beta-LiAsSe₂, (010) surface plane, 13.5 Å film by PBEsol → VBM depth below vacuum 5.22 eV
SrMg₂N₂ in P3̄m1, trigonal, (112̄0) surface plane, 5.5 Å film by PBE → VBM depth below vacuum 3.28 eV